Computed values

Crystal  Symmetry  System  Functional  Remark  Result  experiment
orthorhombic ordered Hf0.5Zr1.5N  No. 38  (010) surface plane, d_slab = 3.8 Å  r2SCAN  -  surface energy 2.18 J/m²  -
monoclinic tantalum telluride TaTe3  No. 11  sheet, 2-layer  rVV10  -  theoretical band gap 0.00 eV  -
B20 cobalt monosilicide  No. 198  Ag_Si, doped with 6.25% silver  r2SCAN+rVV10  doubtful: the moment doesn't fit the electron count, so bands are partly filled on this k-mesh  net spin moment of the cell 4.552 μB; largest spin moment on one atom 0.601 μB  -
orthorhombic intermetallic Cr3Fe2Ir4  No. 71  -  r2SCAN  not the ground state; doubtful: two programs disagree under PBEsol  volume 13.4 Å³ per atom  -
HfTiSnS6  -  sheet  r2SCAN  doubtful  electron affinity 5.84 eV  -
orthorhombic intermetallic LaZn2In  No. 51  (001) surface plane, d_slab = 7.7 Å  HSE06  -  theoretical band gap 0.00 eV  -
ZrS2  Fd-3m  (001) surface, 5.1 Å film  HSE06  -  theoretical band gap 2.22 eV  bulk ZrS2 (P-3m1): band gap = 1.7 eV
orthorhombic Ag2 Ge1 Hg1 S2 Se2  No. 42  Bi_Se, on 1 of 8 sublattice sites  r2SCAN  -  substitution energy 1.38 eV  -
HfMoNi6  P-6m2  -  vdW-DF-cx  -  density of states within about 0.4 eV of the Fermi level 0.727 states/eV per atom  -
α-PbBiVO5  -  neutral Vac_Bi, supercell size: 32 atoms, reference: pure elements  r2SCAN  -  formation energy 6.02 eV  -
tetragonal O4 Sb1 V1  No. 88  -  PBEsol  -  volume 11.9 Å³ per atom  -
triclinic ordered Ta0.5Nb0.5C  No. 2  -  r2SCAN  -  lattice constant a 3.163 Å; lattice constant b 5.476 Å; lattice constant c 10.49 Å  -